Heusler YPd2In, (110) surface plane, terminated by YPd2In over YPd2In / r²SCAN / vacuum work function: 3.6 eV
BiZnF6 (P-31c), (10-11) surface, ending in F over F, F and Bi / r²SCAN / vacuum work function: 8.6 eV
GdTi6Sn4 (R-3m), (0001) surface plane, terminated by Sn over 3 Ti / r²SCAN / vacuum work function: 4.7 eV
CaY5Se6 (C2/m), (131) surface plane, terminated by CaY5Se6 over CaY5Se6 / r²SCAN / vacuum work function: 2.5 eV
Ca2Pt4Ga3Al (P-4m2), (100) surface, ending in CaPt2Ga2 over CaPt2GaAl / r²SCAN / vacuum work function: 3.9 eV
NaZn13-type LaCu13, (111) surface plane, terminated by a half layer of Cu over 3 Cu and Cu / r²SCAN / vacuum work function: 4.4 eV
HfCoGa (P-62m), (11-20) surface plane, terminated by Ga over 2 Hf / r²SCAN / vacuum work function: 4.1 eV
La5Ru19P12 (P-62m), (10-10) surface plane, terminated by a half layer of Ru over P / r²SCAN / vacuum work function: 3.8 eV
Y2Rh3Pt (R-3m), (10-11) surface, ending in Rh over Y / r²SCAN / vacuum work function: 3.3 eV
Ni3VTe2Se2 (Cmm2), (310) surface, ending in Se (out of TeSe) over Ni, Te (out of TeSe), NiV (out of Ni2V) and TeSe / r²SCAN / vacuum work function: 5.0 eV
C15 GdRh2, (311) surface plane, terminated by Gd over 3 Rh / r²SCAN / vacuum work function: 3.6 eV
Ta2V3Si (P63/mmc), (10-10) surface, ending in 2 V over Ta2V / r²SCAN / vacuum work function: 3.9 eV
Co2CrGa (Fm-3m), (100) surface, ending in 2 Co over CrGa / r²SCAN / vacuum work function: 4.3 eV
Zr6Ru7Al16 (Fm-3m), (111) surface plane, terminated by 3 Zr over 3 Al / r²SCAN / vacuum work function: 3.6 eV
Hf2Ge (I4/mcm), (110) surface plane, terminated by Hf over 2 Ge / r²SCAN / vacuum work function: 3.3 eV
Y3Mg2RhIr2In (Amm2), (031) surface, ending in Mg over 2 Y / r²SCAN / vacuum work function: 3.0 eV
Y3HfRh4 (P4/mmm), (100) surface plane, terminated by Y3Hf over 4 Rh / r²SCAN / vacuum work function: 3.6 eV
Sr2CaPd4Sb3 (P-4m2), (001) surface, ending in Pd over Sr / r²SCAN / vacuum work function: 3.7 eV
Sc6Rh7Al16 (Fm-3m), (111) surface, ending in 3 Sc over 3 Al / r²SCAN / vacuum work function: 3.5 eV
V4Zn5 (I4/mmm), (101) surface plane, terminated by VZn2 over VZn2 / r²SCAN / vacuum work function: 3.9 eV
BaCuSi (P213), (210) surface, ending in Cu over Cu and Si / r²SCAN / vacuum work function: 3.0 eV
YSc2Zn (Immm), (001) surface plane, terminated by YZn over Sc / r²SCAN / vacuum work function: 3.4 eV
Ba2Sr3InAl5 (P-6m2), (10-11) surface plane, terminated by a half layer of Sr over Al (out of BaAl) and Al / r²SCAN / vacuum work function: 2.5 eV
Fe9Co7 (Pm-3m), (100) surface plane, terminated by 4 Co over 4 Fe / r²SCAN / vacuum work function: 4.0 eV